Calculated properties

Formula & Space group & Case & Theory & Result \\
\hline
TaW$_2$Se$_6$ & Cm & - & r²SCAN+D3(BJ) & density 9.018 g/cm³; mean distance to the nearest neighbour 2.539 Å; lattice constant a 12.98 Å; lattice constant b 3.357 Å; lattice constant c 10.08 Å; β of the conventional cell 121.1 ° \\
ZnSnCl6 & R-3 & - & DFT-PBEsol & density 3.629 g/cm³; mean distance to the nearest neighbour 2.454 Å; lattice constant a 6.140 Å; lattice constant c 16.68 Å; mean distance from the Cl site to its 2 nearest neighbours 2.458 Å \\
BAl$_4$NAs$_4$ & Imm2 & - & DFT-r2SCAN & density 3.852 g/cm³; mean distance to the nearest neighbour 2.137 Å; lattice constant a 3.800 Å; lattice constant b 19.27 Å; lattice constant c 5.092 Å; mean distance from the B site to its 4 nearest neighbours 2.118 Å \\
InLi$_3$ & I4/mmm & - & DFT-r2SCAN & density 3.075 g/cm³; lattice constant a 4.697 Å; lattice constant c 6.641 Å; mean distance from the Li site to its 12 nearest neighbours 3.024 Å \\
Sr2Cr3O3S2 & Pbam & - & DFT-PBEsol & density 4.988 g/cm³; mean distance to the nearest neighbour 2.250 Å; lattice constant a 7.398 Å; lattice constant b 9.956 Å; lattice constant c 4.008 Å; mean distance from the Cr site to its first shell of neighbours 2.004 Å \\
Cr1 Fr1 Te2 & #166 & - & DFT-HSE06 & density 6.552 g/cm³; mean distance to the nearest neighbour 3.066 Å; lattice constant a 4.225 Å; lattice constant c 26.08 Å; mean distance from the Te site to its 3 nearest neighbours 2.814 Å \\
Zr$_3$Ca$_4$O$_{10}$ & I4/mmm & - & DFT-r2SCAN & density 4.112 g/cm³; mean distance to the nearest neighbour 2.164 Å; lattice constant a 4.111 Å; lattice constant c 28.38 Å; mean distance from the Ca site to its first shell of neighbours 2.849 Å \\
RhCuTi$_4$ & P4/mmm & - & DFT-r2SCAN & density 6.458 g/cm³; mean distance to the nearest neighbour 2.683 Å; lattice constant a 3.015 Å; lattice constant c 10.12 Å; mean distance from the Cu site to its 8 nearest neighbours 2.695 Å \\
Co5Te8 & C2/m & - & DFT-PBEsol & density 8.287 g/cm³; mean distance to the nearest neighbour 2.537 Å; lattice constant a 10.52 Å; lattice constant b 7.606 Å; lattice constant c 8.418 Å; β of the conventional cell 128.5 ° \\
Mn$_3$CrV$_2$ & R$\bar{3}$m & - & DFT-PBEsol & density 7.618 g/cm³; mean distance to the nearest neighbour 2.423 Å; lattice constant a 4.646 Å; lattice constant c 11.15 Å; mean distance from the V site to its 16 nearest neighbours 2.736 Å \\
Mo$_2$W$_3$Al$_3$ & Cmm2 & - & DFT-r2SCAN & density 11.02 g/cm³; mean distance to the nearest neighbour 2.682 Å; lattice constant a 3.203 Å; lattice constant b 4.428 Å; lattice constant c 17.52 Å; mean distance from the Al site to its first shell of neighbours 2.865 Å \\
Pt$_3$ZrSr$_2$Sb$_4$ & P$\bar{4}$m2 & - & DFT-PBEsol & density 9.338 g/cm³; mean distance to the nearest neighbour 2.856 Å; lattice constant a 4.568 Å; lattice constant c 11.41 Å; mean distance from the Pt site to its first shell of neighbours 2.718 Å \\
MoVW$_2$S$_8$ & Imm2 & - & rev-vdW-DF2 & density 6.054 g/cm³; mean distance to the nearest neighbour 2.388 Å; lattice constant a 3.169 Å; lattice constant b 24.29 Å; lattice constant c 5.495 Å; mean distance from the Mo site to its 6 nearest neighbours 2.398 Å \\
Al$_2$In$_3$Sb$_3$P$_2$ & C2/m & - & DFT-PBEsol & density 6.048 g/cm³; mean distance to the nearest neighbour 2.651 Å; lattice constant a 14.47 Å; lattice constant b 3.664 Å; lattice constant c 10.38 Å; β of the conventional cell 124.5 ° \\
W$_2$SrS$_6$ & C2/m & - & DFT-r2SCAN & density 5.008 g/cm³; mean distance to the nearest neighbour 2.400 Å; lattice constant a 6.002 Å; lattice constant b 10.64 Å; lattice constant c 6.772 Å; β of the conventional cell 96.71 ° \\
AuRh7 & Fm-3m & +1.2% uniaxial strain along [110] & DFT-r2SCAN & density 13.37 g/cm³; mean distance to the nearest neighbour 2.712 Å; shortest distance from Rh to its first shell of neighbours 2.712 Å; longest distance from Rh to its first shell of neighbours 2.749 Å; mean transverse strain -0.343 % \\
MgGaF5 & P-1 & - & DFT-PBEsol & density 3.587 g/cm³ \\
C$_6$H$_5$NSe$_3$ & P2$_1$/m & external pressure of 1 GPa & r²SCAN+D3(BJ) & density 2.586 g/cm³; mean distance to the nearest neighbour 1.297 Å; mean distance from the Se site to its first shell of neighbours 1.875 Å \\
SrNiPtSn2 & P4/nmm & - & DFT-r2SCAN & density 8.693 g/cm³; mean distance to the nearest neighbour 2.787 Å; lattice constant a 4.571 Å; lattice constant c 10.59 Å; mean distance from the Pt site to its 5 nearest neighbours 2.702 Å \\
PdCu$_5$V$_2$ & P$\bar{4}$m2 & - & DFT-PBEsol & density 8.936 g/cm³; mean distance to the nearest neighbour 2.520 Å; lattice constant a 3.756 Å; lattice constant c 6.930 Å; mean distance from the Pd site to its 8 nearest neighbours 2.612 Å \\
IrMo & Pm$\bar{3}$m & - & DFT-r2SCAN & density 15.62 g/cm³; mean distance to the nearest neighbour 2.710 Å; lattice constant a 3.129 Å; shortest distance from Ir to another atom 2.710 Å \\
Bi$_4$Lu$_2$O$_9$ & C2/m & - & DFT-r2SCAN & density 9.672 g/cm³; mean distance to the nearest neighbour 2.204 Å; lattice constant a 17.84 Å; lattice constant b 3.861 Å; lattice constant c 6.705 Å; β of the conventional cell 98.75 ° \\
PbCo$_2$La$_2$Ge$_3$Si$_2$ & Cm & - & DFT-r2SCAN & density 7.580 g/cm³; mean distance to the nearest neighbour 2.471 Å; lattice constant a 11.70 Å; lattice constant b 12.44 Å; lattice constant c 6.235 Å; β of the conventional cell 122.2 ° \\
C$_6$H$_4$F$_4$Br$_2$As$_2$ & P$\bar{1}$ & - & HSE06+D3 & density 2.522 g/cm³; mean distance to the nearest neighbour 1.350 Å; lattice constant a 6.095 Å; lattice constant b 6.664 Å; lattice constant c 8.821 Å; mean distance from the As site to its 2 nearest neighbours 1.849 Å \\